First-principles data

When the gas-phase dissociation Te(NH2)(NEt2) → Te(NH2) + NEt2 is calculated with PBE0-D3(BJ)//ωB97X-D3(BJ) (remark: not checked against measurements), the bond dissociation energy (BDE) at 0 K is 1.73 eV.